First-principles data

cadmium zinc oxide (CdZn₃O₄) (#38), -1% (001) biaxial strain by PET-OMAD-S (machine-learned potential) -> E_strained − E_unstrained 0.655 meV/atom, avg. in-plane stress (+ = tension) -0.844 GPa
potassium bismuth hafnium oxide (KBiHf₂O₆) (#38), -0.75% (100) biaxial strain by PBEsol -> a-axis length 8.260 Å, lattice constant b 5.706 Å, cell parameter along the c axis 5.845 Å, theoretical density 8.452 g/cm3, average nearest-neighbor distance ⟨d_NN⟩ 2.124 Å, minimum first-shell coordination distance d_min of Hf 2.012 Å
NaHZnP₂O₇ (#2), under uniaxial strain of -1.5% in the [100] direction by PBE -> d_max from Na to its first coordination shell 2.843 Å, mean lateral strain ε_lat 0.623 %
SnVS₂Se₂ (#156), -0.8% (0001) biaxial strain by LDA -> magnetic moment 0.17 Bohr magnetons per atom